an O vacancy near the interface of SiO2 on Si0.75Ge0.25(110) strained to Si, 5.5 Å into the amorphous SiO2 from interface 2, at a site bonded to 2 Si
functional: HSE06
remark: one site in one model; one charge is only metastable; not converged with the cell's size; this method missed its lab check
thermodynamic transition level ε(+2/0) relative to the valence band maximum of amorphous SiO2: 2.75 eV
E_C − E_t (+2/0, a-SiO2): 4.72 eV

near-interface V_O, SiO2 on the polar faces of GaN, depth 2.7 Å in a-SiO2 from interface 2 with the N face (000-1) of GaN, site with 2 Si neighbours
functional: HSE06
remark: one site in one model; one charge is only metastable; not converged with the cell's size; this method missed its lab check
thermodynamic transition level ε(+2/0) relative to the valence band maximum of amorphous SiO2: 4.27 eV
E_C − E_t (+2/0, a-SiO2): 3.20 eV

interstitial O near the interface of amorphous SiO2 on amorphous InGaZnO4, 1.1 Å into the amorphous InGaZnO4 from interface 2, bonded to 3 In at charge +2, bonded to 1 Ga + 2 Zn at charge -2
functional: HSE06
remark: one site in one model; the glass itself may hold the carrier; the defect moves or rebonds away from this site; not converged with the cell's size; this method missed its lab check
thermodynamic transition level ε(0/-2) relative to the valence band maximum of amorphous SiO2: 3.06 eV
E_C − E_t (0/-2, a-SiO2): 4.41 eV

Si dangling bond back-bonded to three C atoms near the SiO2/4H-SiC(11-20) interface, interface 2, depth 0.8 Å on the 4H-SiC side
functional: HSE06
remark: one site in one model; this method failed its lab check
thermodynamic transition level ε(0/-1) relative to the valence band maximum of amorphous SiO2: 5.05 eV
E_C − E_t (0/-1, a-SiO2): 2.42 eV

near-interface V_O at Si(001)/SiO2, interface model 2, 2.5 Å from interface 1 in a-SiO2, coordinated by 2 Si
functional: HSE06
remark: one site in one model; one charge is only metastable; this method missed its lab check
thermodynamic transition level ε(+2/0) relative to the valence band maximum of amorphous SiO2: 2.51 eV
E_C − E_t (+2/0, a-SiO2): 4.96 eV
E(+1/0) − E_V, with E_V of Si: -2.08 eV
depth of the (+1/0) transition level below the Si conduction band edge: 3.21 eV
thermodynamic transition level ε(+1/0) relative to the valence band maximum of amorphous SiO2: 1.69 eV
E_C − E_t (+1/0, a-SiO2): 5.79 eV

O_i near the SiO2/Si3N4 interface, 2.4 Å from interface 1 in a-Si3N4, bonded to 2 Si for q = 0 and to 2 Si for q = -2
functional: HSE06
remark: one site in one model; a metastable level; this method missed its lab check
thermodynamic transition level ε(-1/-2) relative to the valence band maximum of amorphous SiO2: 3.90 eV
E_C − E_t (-1/-2, a-SiO2): 3.58 eV

V_O defect in the interface region of a-Al2O3 on a-SiO2, 5.9 Å from interface 2 in a-SiO2, coordinated by 2 Si
functional: HSE06
remark: one site in one model; a metastable level; not converged with the cell's size; this method missed its lab check
thermodynamic transition level ε(+1/0) relative to the valence band maximum of amorphous SiO2: 1.26 eV
E_C − E_t (+1/0, a-SiO2): 6.21 eV

O vacancy near the interface between monoclinic HfO2(001) and amorphous SiO2, HfO2 on top, interface 2, 3.5 Å deep in monoclinic HfO2, 3 bonds to Hf
functional: HSE06
remark: one site in one model; this method missed its lab check
thermodynamic transition level ε(-1/-2) relative to the valence band maximum of amorphous SiO2: 6.04 eV
E_C − E_t (-1/-2, a-SiO2): 1.43 eV